Task: estimate the DFT (r2SCAN) result for Au5Sn2Ge2 (space group C2/m, No. 12).
Answer: tin electric field gradient (Vzz) -6.43 ×10²¹ V/m², ηQ(Sn) 0.93, germanium electric field gradient (Vzz) -6.39 ×10²¹ V/m², ηQ(Ge) 0.62, abs(CQ) for Ge 30.3 MHz and frequency of the uppermost Ge NQR line 4.89 MHz

Q: What does r2SCAN+rVV10 give for WMo3Te4S4 (space group P-6m2, No. 187)?
A: The tungsten electric field gradient (Vzz) is -20.3 ×10²¹ V/m² and the ηQ(W) is 0.00.

Q: What does r2SCAN+rVV10 give for Cs2Hg2PdCl8 (space group C2/m, No. 12)?
A: The calculated lowest direct bandgap is 2.09 eV and the calculated E_gap with SO coupling is 1.99 eV.

Q: What does DFT (r2SCAN) give for BaPb3 (space group R-3m, No. 166)?
A: The nearest-neighbour spacing d(Pb–Pb) is 3.19 Å and the dNN(Ba–Pb) is 3.68 Å.

Q: What does DFT (r2SCAN) give for Pd6Sb2Se (space group P-62m, No. 189)?
A: The interband imaginary permittivity ε″ at 3 eV is 10 and the interband imaginary permittivity ε″ at 5 eV is 7.4.

Task: estimate the DFT (r2SCAN) result for Mg2NiSn2 (space group C2/m).
Answer: average Bader volume of Mg 7.3 Å3, average Bader volume of Ni 23.3 Å3 and average Bader volume of Sn 32.6 Å3

Task: estimate the DFT (r2SCAN) result for Ba2Ag3AlGe4 (space group P-4m2).
Answer: average Bader volume of Ba 25.9 Å3, average Bader volume of Ag 21.9 Å3, average Bader volume of Al 12.9 Å3 and average Bader volume of Ge 24.6 Å3

Q: What does DFT (r2SCAN) give for ZrNbB2 (space group Amm2, No. 38)?
A: The bulk modulus B0 is 219 GPa.

Task: estimate the DFT (r2SCAN) result for TaPd4In (space group C2/m, No. 12).
Answer: bare conduction-electron plasma energy Ep 4.43 eV, minimum principal-axis bare plasma energy ħω_p,min 3.58 eV, total solar absorptance of an opaque surface 42 %, daylight transmission at 10 nm thickness 22 %, hyperbolic window width 0.00 eV and average interband ε₂ between 800 and 2500 nm 36

Q: What does r2SCAN+rVV10 give for CsRhIrSb2 (space group I-4m2, No. 119)?
A: The bare conduction-electron plasma energy Ep is 3.10 eV, the minimum principal-axis bare plasma energy ħω_p,min is 1.70 eV, the lowest plasmon energy is 14.48 eV, the total solar absorptance of an opaque surface is 60 %, the daylight transmission at 10 nm thickness is 30 % and the hyperbolic window width is 0.00 eV.

Q: What does DFT (r2SCAN) give for Rb2Zn2O3 (space group C2/m, No. 12)?
A: The calculated lowest direct bandgap is 2.01 eV.

Task: estimate the DFT (r2SCAN) result for HfTaN2 (space group Pbcm, No. 57).
Answer: worst-axis ρ0λ 62.4 ×10⁻¹⁶ Ω m²